Calculated properties

formula & symmetry & method & plasma frequency [eV] & rms band velocity at the Fermi level [×10⁵ m/s] & resistivity–mean free path product (ρλ) [×10⁻¹⁶ Ω m²] & min. plasma freq. [eV] & largest principal value of ωp [eV] & ρ0λ along the best axis [×10⁻¹⁶ Ω m²] \\
\hline
In2MgNi2 & #11 & r2SCAN & 4.59 & 5.04 & 12.4 & 3.93 & 4.93 & 10.7 \\
Rh2Y & #194 & r2SCAN & 2.06 & 2.23 & 31.3 & 1.91 & 2.33 & 24.4 \\
AlNi12Ti2V & #187 & r2SCAN & 1.60 & 2.42 & 58.5 & 1.49 & 1.80 & 41.3 \\
ScNi7 & P-6m2 & r2SCAN & 3.70 & 2.13 & 9.81 & 3.29 & 4.41 & 6.35 \\
InMg4Y5 & #123 & r2SCAN & 2.88 & 3.17 & 21.0 & 2.08 & 3.20 & 17.0 \\
HfTiSi4 & Amm2 & r2SCAN & 2.86 & 5.06 & 31.5 & 1.97 & 3.49 & 21.7 \\
Cr3V & #63 & r2SCAN & 4.51 & 4.26 & 11.7 & 4.30 & 4.86 & 9.85 \\
Cl5Hg2Nb & #107 & r2SCAN+rVV10 & 2.36 & 4.89 & 64.5 & 1.07 & 3.79 & 39.4 \\